Computed values

According to rVV10, the neutral Cu_{i} defect in TeSe in P2 (24-atom supercell, Se-rich conditions) has a formation energy of 0.72 eV. At the PBE+D3(BJ) level, a neutral H interstitial in Sn3GeS2Se6 in P-3m1 (36-atom cell, from the pure elements) shows a formation energy of 0.45 eV. At the PET-OMat-S (machine-learned potential) level, the neutral V_{W} defect in TaWMoP3 in P3m1 (24-site supercell, all Δμ = 0 relative to the elemental phases) shows a formation energy of 1.93 eV. According to PET-OMAD-S (machine-learned potential), the neutral V_{N} defect (next to 2 Mo and 4 W) in WMoN2 in Pmm2 (32-site supercell, all Δμ = 0 relative to the elemental phases) has a formation energy of 0.79 eV. According to PET-OMat-S (machine-learned potential), the neutral V_{Mo} defect in molybdenum tetraboride in Immm (40-atom supercell, B-rich conditions) has a formation energy of 3.34 eV. At the PET-MAD-S 1.6 (machine-learned potential) level, the neutral N_{i} defect in ditantalum silicide in I4/mcm (24-atom supercell, Ta-rich conditions) shows a formation energy of -0.57 eV. According to DFT (PBEsol), the neutral V_{Ge} defect (site 3 of 3) in Ge3Si3N8 in Pm (28-site supercell, all Δμ = 0 relative to the elemental phases) has a formation energy of 9.28 eV. According to DFT (PBE), the neutral V_{Cu} defect in infinite-layer CaCuO2 (32-site supercell, all Δμ = 0 relative to the elemental phases) (remark: doubtful: it includes the strain energy of another functional's geometry) has a formation energy of 1.09 eV. At the MACE-MPA-0+D3(BJ) (machine-learned potential) level, the neutral V_{O} defect (next to 1 Nb and 1 Ta) in TaNbO5 in Pm (28-atom supercell, +2.4% in-plane biaxial strain, (001)-oriented in the ordered crystal's frame, pure-element reservoirs) shows a formation energy of 5.20 eV. According to rVV10, a neutral Sb vacancy (5-fold site) in AgTa2Sb3 in P-4m2 (24-atom cell, from the pure elements) (remark: doubtful: it includes the strain energy of another functional's geometry) has a formation energy of 2.94 eV. At the PBE+rVV10L level, a neutral Mg-on-Si antisite in Mg2HfSiO6 in R3 (40-atom cell, from the pure elements) (remark: doubtful: it includes the strain energy of another functional's geometry) shows a formation energy of 5.33 eV. According to rev-vdW-DF2, the neutral V_{Te} defect (site 2 of 4) in WMo3Se4Te4 in Pm (24-site supercell, all Δμ = 0 relative to the elemental phases) has a formation energy of 2.78 eV. At the DFT (PBE) level, the neutral V_{S} defect (site 2 of 4) in Sn4S5Te3 in Cm (24-site supercell, all Δμ = 0 relative to the elemental phases) shows a formation energy of 0.89 eV. At the PET-OMat-S+D3(BJ) (machine-learned potential) level, the neutral V_{Se} defect in BiCuSeO in P4/nmm (32-site supercell, all Δμ = 0 relative to the elemental phases) shows a formation energy of 2.64 eV. According to PBE+D3, the neutral Al_{i} defect in In4AlAs2Sb3 in Cm (30-site supercell, all Δμ = 0 relative to the elemental phases) (remark: doubtful: it includes the strain energy of another functional's geometry) has a formation energy of 1.73 eV. At the DFT (PBE) level, the neutral Li_{i} defect in rock salt magnesium monosulfide (32-atom supercell, S-rich conditions) (remark: doubtful) shows a formation energy of 1.84 eV. At the r²SCAN+SOC level, the neutral V_{Lu} defect in Lu2AlGaB8 in Amm2 (24-site supercell, all Δμ = 0 relative to the elemental phases) (remark: doubtful: it includes the strain energy of another functional's geometry) shows a formation energy of 3.95 eV. At the SevenNet-l3i5 (machine-learned potential) level, the neutral In_{Sr} defect (6-fold site) in Sr11In3Al4 in Fm-3m (36-site supercell, all Δμ = 0 relative to the elemental phases) shows a formation energy of 0.53 eV. According to DFT (PBEsol), the neutral V_{Mo} defect in TaWMoN3 in R3 (24-site supercell, all Δμ = 0 relative to the elemental phases) has a formation energy of -1.00 eV. According to DFT (PBEsol), the neutral v_{P} defect in oxovanadium(V) phosphate in C2/m (28-site supercell, all Δμ = 0 relative to the elemental phases) (remark: doubtful) has a formation energy of 11.07 eV. According to DFT (r2SCAN), the neutral Ag_{Sc} defect in ScAgO2 in P6_3/mmc (32-site supercell, all Δμ = 0 relative to the elemental phases) (remark: doubtful: it includes the strain energy of another functional's geometry) has a formation energy of 10.08 eV. According to PET-OMat-S (machine-learned potential), the neutral V_{Ir} defect in Ir2ZnSi2 in P-3m1 (30-site supercell, all Δμ = 0 relative to the elemental phases) has a formation energy of 1.37 eV. According to DFT (PBEsol), the neutral Ag_{Li} defect in LiAgTa2O6 in R3 (40-site supercell, all Δμ = 0 relative to the elemental phases) has a formation energy of 3.72 eV. According to DFT (PBE), the neutral V_{As} defect in In2NAs in R3m (52-site supercell, all Δμ = 0 relative to the elemental phases) (remark: doubtful: it includes the strain energy of another functional's geometry) has a formation energy of -0.80 eV. At the DFT (r2SCAN) level, the neutral V_{O} defect (site 3 of 4) in monoclinic lanthanum orthotantalate (24-site supercell, all Δμ = 0 relative to the elemental phases) shows a formation energy of 6.79 eV. At the DFT (r2SCAN) level, the neutral As_{i} defect in InGaAs2 in P3m1 (36-site supercell, all Δμ = 0 relative to the elemental phases) shows a formation energy of 2.41 eV. According to r²SCAN+rVV10, the neutral H_{i} defect in GeHf5N8 in I-4 (28-site supercell, all Δμ = 0 relative to the elemental phases) (remark: doubtful: it includes the strain energy of another functional's geometry) has a formation energy of 0.86 eV. According to DFT (PBEsol), a neutral As vacancy (next to 4 Ga) in Ga2AlAs3 in P3m1 (24-atom cell, from the pure elements) has a formation energy of 3.00 eV. According to SevenNet-0 (machine-learned potential), the neutral Cu_{i} defect in bismuth oxyselenide in I4/mmm (25-site supercell, all Δμ = 0 relative to the elemental phases) has a formation energy of 1.05 eV. According to DFT (PBEsol), a neutral Te-on-Se antisite in Zn3SSeTe in P3m1 (24-atom cell, from the pure elements) has a formation energy of 0.67 eV. At the r²SCAN+rVV10 level, the neutral V_{W} defect (next to 6 S) in WSTe in P-6m2 (36-site supercell, all Δμ = 0 relative to the elemental phases) shows a formation energy of 5.08 eV. At the PET-OMat-S (machine-learned potential) level, the neutral V_{Sn} defect (next to 3 Ge and 1 Si) in Sn3Ge5Si4 in P3m1 (36-site supercell, all Δμ = 0 relative to the elemental phases) shows a formation energy of 0.58 eV.